Calculated properties

| Formula | System | Method | Effective coordination number of N | Mean bond length of N [Å] |
|---|---|---|---|---|
| layered hexagonal AlN alloyed with Ga and Gd (4.17% and 4.17% of the cation sublattice, respectively), flat layers imposed | stress-free, Al44Ga2Gd2N48 SQS supercell, one configuration | r2SCAN+rVV10 | 4.5 | 1.956 |
| layered hexagonal AlN alloyed with Zn and Ti (8.33% and 8.33% of the cation sublattice, respectively), flat layers imposed | on a wurtzite-phase (0001) template at 0% epitaxial strain, single quasirandom Al40Zn4Ti4N48 supercell | r2SCAN+rVV10 | 3.5 | 1.840 |
| layered hexagonal GaN alloyed with Li and Hf (4.17% and 8.33% of the cation sublattice, respectively), flat layers imposed | stress-free, Ga42Hf4Li2N48 SQS supercell, one configuration | r2SCAN+rVV10 | 3.7 | 1.965 |
| layered hexagonal (held flat) AlN with Ca on 8.33% of the cation sites and Ti on 8.33% of the cation sites | clamped to the wurtzite phase's (0001) plane at -2% biaxial strain, one quasi-random Al40Ca4Ti4N48 cell | r2SCAN+rVV10 | 3.1 | 1.803 |